DFT results

DFT (PBEsol) predicts that ordered In0.5Al0.5P0.5As0.5 in R3m, rhombohedral has a computed smallest direct gap of 1.164 eV.